Simulation summary

Formula, Symmetry, Theory, Remark, Alloy formation enthalpy from the C2/m parent compounds ScAg₃As₂O₈ and ScAg₃P₂O₈ [meV per atom]
ScAg₃AsPO₈, "Cm, monoclinic", rMS-RPBEl, doubtful: the cell and its end members may not have kept one structure, 3.145